{"compound": "MgZnO2", "space_group": "P-4m2", "system": "(001) biaxial strain, ε∥ = -3%, ε⊥ = 0", "method": "LDA", "ΔE vs. the undeformed cell [meV/atom]": 22.30, "average in-plane stress (σxx + σyy)/2 (tensile > 0) [GPa]": -10.70}
{"compound": "BiAlSb2", "space_group": "P-4m2", "method": "r2SCAN+rVV10", "remark": "doubtful: the cell is unstable against strain in DFT", "elastic stiffness coefficient c11 [GPa]": 55.59, "elastic stiffness coefficient c12 [GPa]": 28.79, "elastic stiffness coefficient c13 [GPa]": 40.20, "elastic stiffness coefficient c33 [GPa]": 70.44, "elastic stiffness coefficient c44 [GPa]": -27.41}
{"compound": "SnGeO4", "space_group": "R-3m", "method": "MACE-MPA-0 (machine-learned potential)", "volume per atom [Å³ per atom]": 26}
{"compound": "TaPtGe", "space_group": "P4/nmm", "system": "pressurized to 4 GPa", "method": "PBEsol", "DOS within ~0.2 eV of EF [states/eV per atom]": 0.660}